DFT results

## a-InGaZnO₄, O atom (bonded to 3 In and 1 Zn; 3.76 Å from the defect) at interstitial H (charge -1; as a hydroxyl; nearest metals Zn at 2.4 Å, Zn at 2.6 Å, In at 2.8 Å, In at 2.8 Å and In at 2.9 Å)
HSE06 on r2SCAN geometries results
remark: such values missed their lab check; a learned potential made the glass; it may ionize in a larger cell; metals trap two of the electrons, and in HSE06 such forms are almost never as stable as charge +1
¹⁷O quadrupole coupling C_Q (eQV_zz/h): 3.98 MHz

## non-crystalline In-Zn oxide of metal composition In:Zn = 1:1, O atom (bonded to 2 In and 2 Zn; to 2 In and 1 Zn without the defect; 2.11 Å from the defect) at an O vacancy holding one H (charge -1; as H on metal; the missing O was bonded to 2 In and 1 Zn; nearest metals In at 1.9 Å, Zn at 2.1 Å, In at 2.2 Å, In at 3.2 Å and Zn at 3.6 Å)
LAK on r2SCAN geometries results
remark: such values missed their lab check; a learned potential made the glass; the structure isn't a minimum in HSE06; it may ionize in a larger cell; metals trap two of the electrons, and in HSE06 such forms are almost never as stable as charge +1
¹⁷O quadrupole coupling C_Q (eQV_zz/h): -1.62 MHz

## amorphous InGaZnO_x (In/Ga/Zn molar ratio 1/1/2), O atom (bonded to 1 In, 1 Ga and 1 Zn; 2.73 Å from the defect) at interstitial H (charge -1; as H on metal; nearest metals Ga at 1.6 Å, Ga at 2.4 Å, In at 2.4 Å, Zn at 2.5 Å and Zn at 3.2 Å)
LAK on r2SCAN geometries results
remark: such values missed their lab check; a learned potential made the glass; usually not the lowest form at this charge
¹⁷O quadrupole coupling C_Q (eQV_zz/h): 3.49 MHz